{"formula": "monoclinic HfO2", "sg": "P21/c", "case": "Zr on Hf's site next to a vacancy of O, on the O site with 3 Hf neighbours at a mean 2.08 Å, net spin 0 μB at charge +2 and 1 μB at charge +1", "xc": "HSE06 hybrid DFT", "remark": "such energies were too low in their lab check", "vertical PL energy, conduction band electron captured by the defect at q = +2 [eV]": 0.92, "Franck-Condon photoionization energy for electron release from charge +1 [eV]": 3.34}
{"formula": "β-Si3N4", "sg": "P63/m", "case": "Si on N's site next to a vacancy of N, on the N site with 3 Si neighbours at a mean 1.74 Å and the N site with 3 Si neighbours at a mean 1.74 Å, net spin 0 μB at charge 0 and 1 μB at charge -1, in a metastable form at charge 0", "xc": "HSE06 hybrid DFT", "remark": "one charge is never the lowest (negative U); such energies were too low in their lab check", "vertical PL energy, conduction band electron captured by the defect at q = 0 [eV]": 2.14, "Franck-Condon photoionization energy for electron release from charge -1 [eV]": 3.61, "E_em for hole capture at q = -1 (vertical, if radiative) [eV]": 2.16, "vertical optical ionization energy, hole to the valence band, initial charge state 0 [eV]": 3.63}
{"formula": "4H-SiC", "case": "Ag dopant on a Si site, Si(h) site, total magnetization 2 μ_B (q = +1) and 3 μ_B (q = 0)", "xc": "HSE06 hybrid DFT", "remark": "such energies were too low in their lab check", "vertical PL energy, conduction band electron captured by the defect at q = +1 [eV]": 2.63, "Franck-Condon photoionization energy for electron release from charge 0 [eV]": 3.04, "E_em for hole capture at q = 0 (vertical, if radiative) [eV]": 0.10, "vertical optical ionization energy, hole to the valence band, initial charge state +1 [eV]": 0.51}
{"formula": "sapphire (Al2O3)", "case": "S dopant on an O site, spin magnetic moments of 1 and 0 μB in charge states +3 and +2, respectively, metastable in charge state +2", "xc": "r2SCAN meta-GGA", "remark": "it has rearranged away from the named sites; one charge is never the lowest (negative U); such energies were too low in their lab check", "vertical PL energy, conduction band electron captured by the defect at q = +3 [eV]": 3.41, "vertical optical ionization energy, hole to the valence band, initial charge state +3 [eV]": 3.74}
{"formula": "diamond-cubic Ge", "case": "interstitial C, spin magnetic moments of 1 and 0 μB in charge states +1 and 0, respectively", "xc": "r2SCAN meta-GGA", "remark": "the spin is unsure; such energies were too low in their lab check", "vertical PL energy, conduction band electron captured by the defect at q = +1 [eV]": 0.18, "vertical optical ionization energy, hole to the valence band, initial charge state +1 [eV]": 0.27}
{"formula": "diamond cubic Si", "case": "interstitial Nb, spin magnetic moments of 3 and 2 μB in charge states +2 and +1, respectively", "xc": "HSE06 hybrid DFT", "remark": "such energies were too low in their lab check", "vertical PL energy, conduction band electron captured by the defect at q = +2 [eV]": 0.84, "Franck-Condon photoionization energy for electron release from charge +1 [eV]": 1.00, "E_em for hole capture at q = +1 (vertical, if radiative) [eV]": 0.14, "vertical optical ionization energy, hole to the valence band, initial charge state +2 [eV]": 0.30}
{"formula": "zinc-blende InP", "sg": "F-43m, No. 216", "case": "In vacancy, spin magnetic moments of 1 and 2 μB in charge states 0 and -1, respectively, metastable in charge state 0", "xc": "HISS", "remark": "the same atoms are lower as another defect; may be a broken-symmetry spin state; the spin is unsure; such values missed their lab check", "vertical PL energy, conduction band electron captured by the defect at q = 0 [eV]": 0.59, "Franck-Condon photoionization energy for electron release from charge -1 [eV]": 1.50, "E_em for hole capture at q = -1 (vertical, if radiative) [eV]": 0.23, "vertical optical ionization energy, hole to the valence band, initial charge state 0 [eV]": 1.14}
{"formula": "wurtzite GaN", "sg": "P63mc, No. 186", "case": "interstitial O, spin magnetic moments of 1 and 0 μB in charge states +1 and 0, respectively", "xc": "HSE06 hybrid DFT", "remark": "the same atoms are lower as another defect; such energies were too low in their lab check", "vertical PL energy, conduction band electron captured by the defect at q = +1 [eV]": 1.11, "vertical optical ionization energy, hole to the valence band, initial charge state +1 [eV]": 2.11}
{"formula": "zinc-blende GaAs", "sg": "F-43m, No. 216", "case": "As-on-Ga antisite, spin magnetic moments of 1 and 0 μB in charge states +1 and 0, respectively", "xc": "HSE06 hybrid DFT", "remark": "this level is far from its measurements; such energies were too low in their lab check", "vertical PL energy, conduction band electron captured by the defect at q = +1 [eV]": 0.38, "Franck-Condon photoionization energy for electron release from charge 0 [eV]": 0.62, "E_em for hole capture at q = 0 (vertical, if radiative) [eV]": 0.72, "vertical optical ionization energy, hole to the valence band, initial charge state +1 [eV]": 0.96}
{"formula": "alpha-quartz SiO2", "sg": "P3221", "case": "vanadium (V, which isn't a vacancy) on Si's site, net spin 1 μB at charge 0 and 2 μB at charge -1", "xc": "DD-r2SCAN", "remark": "such values missed their lab check", "vertical PL energy, conduction band electron captured by the defect at q = 0 [eV]": 3.16, "Franck-Condon photoionization energy for electron release from charge -1 [eV]": 6.07, "E_em for hole capture at q = -1 (vertical, if radiative) [eV]": 4.51, "vertical optical ionization energy, hole to the valence band, initial charge state 0 [eV]": 7.42}
{"formula": "β-Ga2O3", "sg": "C2/m, No. 12", "case": "Cr dopant on a Ga site, 6-fold O-coordinated Ga site, mean distance 2.00 Å, total magnetic moment 2 μB for q = +1 and 3 μB for q = 0", "xc": "HSE06 hybrid DFT", "remark": "such energies were too low in their lab check", "vertical PL energy, conduction band electron captured by the defect at q = +1 [eV]": 2.03, "Franck-Condon photoionization energy for electron release from charge 0 [eV]": 3.91}
{"formula": "wurtzite AlN", "case": "Al vacancy adjacent to an Y dopant on an Al site, spin magnetic moments of 2 and 1 μB in charge states -1 and -2, respectively, metastable in charge state -2", "xc": "r2SCAN meta-GGA", "remark": "such energies were too low in their lab check", "vertical PL energy, conduction band electron captured by the defect at q = -1 [eV]": 2.38, "Franck-Condon photoionization energy for electron release from charge -2 [eV]": 3.45, "E_em for hole capture at q = -2 (vertical, if radiative) [eV]": 1.46, "vertical optical ionization energy, hole to the valence band, initial charge state -1 [eV]": 2.53}
{"formula": "baddeleyite (ZrO2)", "case": "Hg dopant on a Zr site, spin magnetic moments of 1 and 0 μB in charge states +1 and 0, respectively, metastable in charge state +1", "xc": "r2SCAN meta-GGA", "remark": "such energies were too low in their lab check", "vertical PL energy, conduction band electron captured by the defect at q = +1 [eV]": 2.83}
{"formula": "zinc-blende SiGe", "case": "Si vacancy adjacent to a Ga dopant on a Si site, ordered compound, not a random alloy, M_tot(q = +1) = 0 μB, M_tot(q = 0) = 1 μB", "xc": "HSE06 hybrid DFT", "remark": "the same atoms are lower as another defect; such energies were too low in their lab check", "vertical PL energy, conduction band electron captured by the defect at q = +1 [eV]": 0.86, "vertical optical ionization energy, hole to the valence band, initial charge state +1 [eV]": 0.23}
{"formula": "InGaZnO4", "sg": "P2/m, No. 10", "case": "Re dopant on a Ga site, cation-ordered structure, total magnetic moment 1 μB for q = +3 and 2 μB for q = +2", "xc": "HSE06 hybrid DFT", "remark": "such energies were too low in their lab check", "vertical PL energy, conduction band electron captured by the defect at q = +3 [eV]": 0.83, "Franck-Condon photoionization energy for electron release from charge +2 [eV]": 2.82, "E_em for hole capture at q = +2 (vertical, if radiative) [eV]": 0.20, "vertical optical ionization energy, hole to the valence band, initial charge state +3 [eV]": 2.19}